{"formula": "tetragonal MnSrAsF", "sg": "#129", "xc": "r²SCAN", "formation energy per atom [eV/atom]": -2.23}
{"formula": "YB6", "sg": "Pm-3m", "xc": "PBE", "formation energy per atom [eV/atom]": -0.41}
{"formula": "LuScCm2O6", "sg": "C2/m", "xc": "r²SCAN", "formation energy per atom [eV/atom]": -3.63}
{"formula": "tetragonal Cr2CeSi2C", "sg": "#123", "xc": "PBE", "formation energy per atom [eV/atom]": -0.49}
{"formula": "tetragonal CoTi2", "sg": "#140", "xc": "r²SCAN", "formation energy per atom [eV/atom]": -0.17}
{"formula": "orthorhombic MnSiB", "sg": "#31", "xc": "PBE", "formation energy per atom [eV/atom]": -0.08}
{"formula": "tetragonal CdCuMg2La4", "sg": "#123", "xc": "r²SCAN", "formation energy per atom [eV/atom]": -0.17}
{"formula": "RbTiF5", "sg": "I4/mmm", "xc": "r²SCAN+rVV10", "formation energy per atom [eV/atom]": -3.55}
{"formula": "BaSrPBr", "sg": "R3m", "xc": "r²SCAN", "formation energy per atom [eV/atom]": -1.83}
{"formula": "orthorhombic Cu5LaP3", "sg": "#63", "xc": "r²SCAN", "formation energy per atom [eV/atom]": -0.52}
{"formula": "cubic SnIrHf", "sg": "#216", "xc": "r²SCAN", "formation energy per atom [eV/atom]": -0.79}
{"formula": "CaY3H6", "sg": "P-3m1", "xc": "PBE", "formation energy per atom [eV/atom]": -0.61}
{"formula": "cubic NiCdK2F6", "sg": "#225", "xc": "r²SCAN", "formation energy per atom [eV/atom]": -2.66}
{"formula": "tetragonal Cu2YGe2", "sg": "#139", "xc": "r²SCAN", "formation energy per atom [eV/atom]": -0.55}
{"formula": "triclinic BiGdI5Br", "sg": "#1", "xc": "r²SCAN+rVV10", "formation energy per atom [eV/atom]": -1.12}
{"formula": "orthorhombic SnSrO3", "sg": "#62", "xc": "r²SCAN+rVV10", "formation energy per atom [eV/atom]": -2.57}